First-principles data

reactant complex of the gas-phase protolysis MoH2(EtCp)2 + CH3OH → MoH2(CH3O)(EtCp) + EtCpH, singlet; EtCpH: 1-ethylcyclopentadiene by ωB97M-V//ωB97X-D3(BJ) (remark: not checked against measurements) → enthalpy at 298 K relative to the separated reactants -30.0 kJ/mol
cubic InAl3P4 (P-43m, no. 215), interstitial nickel (Ni(i)), alloy with ordered site occupancies by HSE (remark: a lower state may be missing; less sure for a partly filled d or f shell; the host's gap may be too narrow; this method missed its lab check) → transition level above valence band (+1/0) 1.18 eV, transition level below conduction band (+1/0) 1.23 eV
bare Ru(0001) slab, C atom (bonded to 3 H and O; one of 3 alike) of intact adsorbed Si(nPr)(OMe)3, adsorbed at an areal density of 0.63/nm² by RPBE ΔSCF on r²SCAN+rVV10 geometries (remark: not checked against measurements) → core-level C 1s binding-energy shift (relative to C bonded to 3 H and O in gaseous Si(nPr)(OMe)3, a mean over 3 such atoms, after adding the adsorbate-free surface's work function) -0.84 eV
zinc-blende GaAs (F-43m), Se on As's site next to interstitial H, charge +1, spin 1/2, about C3v symmetry, nucleus: Ga with 1 H at 1.69 Å and 3 As at 2.42 Å, 3.45 Å from the atom with the most spin by DD-PBE0 on HSE06 geometries (remark: this charge is never the stable one) → net spin on the atom (in its Voronoi cell) 0.123 electrons
GaAs:Tl (F-43m, [Tl] = 1.4×10²¹ cm⁻³, 6.25% of the Ga sublattice), neutral dopants in a periodic supercell, undoped r2SCAN lattice parameters, without SOC by r²SCAN (remark: not checked against measurements) → number of free carriers per dopant in the host's bands 0.00
amorphous In-Zn-O with In:Zn = 1:1, O atom (bonded to 2 In and 2 Zn; 2.49 Å from the defect) at an O vacancy with one H 3.4 Å away (charge -1; as H on metal; the missing O was bonded to 3 In and 1 Zn; the metals nearest to the vacant site are Zn at 1.6 Å, In at 1.9 Å, In at 1.9 Å, In at 2.8 Å and In at 3.4 Å) by r²SCAN (remark: not checked against measurements; a learned potential made the glass; it may ionize in a larger cell; metals trap two of the electrons, and in HSE06 such forms are almost never as stable as charge +1; without the cell's charged background, about 0.2 eV higher per unit of positive charge; with the core hole its sign may differ) → initial-state O 1s binding-energy shift (relative to its element's mean in the defect-free film) 0.04 eV, initial-state O 1s binding-energy shift (relative to the same atom without the defect) 0.33 eV
amorphous InGaZnO4 with a surface OH concentration of 6.9 × 10¹⁴ cm⁻², etch step *Zn + *OH + HF(g) → *Zn-F + H2O(g) (HF turning OH into H2O, with its F going to Zn), 1.16 nm² supercell by r²SCAN+rVV10 (remark: not checked against measurements; a better way to the gas may need less; one patch of a glass that a learned potential made; the saddle covers only part of the step; the surface is metastable, as it has a lower form) → overall barrier (largest rise from any state to a later one, desorption included) 1.57 eV
wurtzite GaN (P63mc), Hg on Ga's site, charge -1, atom: Ga with 4 N at 1.89 to 1.96 Å, 3.2 Å from the defect by r²SCAN → Bader charge of Ga (ground state) 1.62 e, change in the Bader charge of Ga (from the perfect crystal) 0.01 e
α-Al2O3 (R-3c), Be on Al's site, charge -1, Be relaxed off the site by r²SCAN + T-matrix (remark: not checked against measurements; the defect's scattering is probably a little low; a charged defect's resonance can depend on the cell's size) → lowest resonant phonon-scattering frequency (sharp or broad, from the scattering phase shifts) 6.9 THz
monoclinic HfO2 (P21/c), N on O's site next to Zr on Hf's site, charge +2, spin 1/2, on the O site with 3 Hf at a mean 2.08 Å, about C1 symmetry, nucleus: Hf with 6 O at 2.05 to 2.23 Å and 1 N at 2.24 Å, 2.24 Å from the atom with the most spin by DD-PBE0 on HSE06 geometries (remark: the isotropic part lacks core polarization) → isotropic ¹⁷⁷Hf hyperfine coupling a -14.5 MHz, axial ¹⁷⁷Hf hyperfine coupling b (A∥ = a + 2b) -0.77 MHz
La,Ta co-doped antipolar orthorhombic Pbca Hf0.5Zr0.5O2 with 6.25% La and 6.25% Ta on the cation sites, +2% biaxial strain relative to the polar phase's (001) plane, lowest-energy orientation for this phase, one Hf14Zr14La2Ta2O64 SQS cell by r²SCAN+rVV10 → effective coordination number of Ta 6.7, mean bond length of Ta 2.063 Å, effective coordination number of O 3.3, mean bond length of O 2.153 Å
amorphous Ga-Zn-O with Ga:Zn = 5:1, O atom (bonded to 3 Ga; 2.68 Å from the defect) at interstitial H (charge +1; as a hydroxyl; nearest metals Ga at 2.4 Å, Zn at 2.5 Å, Zn at 2.5 Å, Ga at 2.6 Å and Ga at 2.8 Å) by r²SCAN (remark: such values missed their lab check; a learned potential made the glass) → quadrupole coupling C_Q of ¹⁷O 5.71 MHz, field-gradient asymmetry η 0.19
bare tetragonal SrTiO3(001), TiO2-ended, etch step *TiCl + HCl(g) → *TiCl-Cl + H (on 1 O) (HCl splitting its H-Cl bond; once the site has reacted with 1 HCl), 1.21 nm² cell by RPBE//r²SCAN+rVV10 (remark: not checked against measurements; other bonds change too; the product isn't quite the equation's) → reaction energy (from the separated reactants to the product) -1.06 eV
gas-phase dissociative ionization e⁻ + Ru(acac)2(cod) → Ru(acac)2⁺ + cod + 2 e⁻, acac: acetylacetonato, cod: 1,5-cyclooctadiene by PBE0-D3(BJ)//ωB97X-D3(BJ) (remark: not checked against measurements; an electronic state is unsure) → thermochemical threshold energy at 0 K 8.43 eV
second transition state in the aqueous cleavage of the Si-O bond of Si(OH)3-OC2H5 (a cluster model of deposited SiO2) by HF, 3 further explicit waters, etchant at 1 mol/L, associative path; at this point: 2 H transfers by ωB97M-V/SMD//B3LYP-D4 → Si-O Wiberg bond order (bond to the leaving group) 0.53, intrinsic atomic orbital charge on the central Si 1.90 e, intrinsic atomic orbital charge on the leaving O -0.72 e
hydrogen transfer from adsorbed CH3CH2CH2CH2 to the Si-terminated HfSi(210) surface (b < c < a setting) to form adsorbed CH3CH2CH2CH by rev-vdW-DF2 → C-H distance in the transition state (breaking bond) 1.61 Å, magnitude of the transition state's imaginary frequency (rigid slab) 848 cm-1, net Bader charge on the adsorbate in the transition state -1.22 e, zero-point correction to the forward barrier -0.16 eV